Computed values

At the GGA-PBE level, MnZn [#221] (remark: not the ground state) shows a density of states within about 0.2 eV of the Fermi level of 0.512 states/eV per atom, a mean Fermi velocity of 3.104 10⁵ m/s and a largest spin moment on one atom of 2.795 μB. As measured, Mn0.50Zn0.50 (alloy, β1, CsCl type, Pm-3m) has an ordered moment of 3.4 μB (for Mn, canted, total Mn moment, neutron diffraction). At the r²SCAN level, the (0001) surface of cerium(III) oxide [#164] (5.9 Å film) shows a density of states within about 0.2 eV of the Fermi level of 2.154 states/eV per atom, a spin polarisation near the Fermi level of 99.94 % and a largest spin moment on one atom of 0.860 μB.